Simulation summary

BiAgBaS3 in P2_1/m by HSE06 -> average distance between S and its 5 nearest neighbours 2.923 Å